cubic Ti2Ni (Fd-3m) by r2SCAN => magnetization M 0.09 μB/atom
rhombohedral Ra4LuIr3O12 (R-3m) by r2SCAN => magnetization M 0.00 μB/atom